Calculated properties

α-cristobalite SiO2(101) with 4.9 single silanols per nm², band of the torsion of OH bonded to Si (one mode per cell) at the reacting site after the step O-H* + HfCp(NMe2)3 → O-Hf(NMe2)3* + CpH, 1.6 nm² cell by r2SCAN+rVV10 (remark: such values missed their lab check in r2SCAN+rVV10; the product may have lower forms) -> harmonic wavenumber 1017 cm-1, harmonic wavenumber with D in place of H 724 cm-1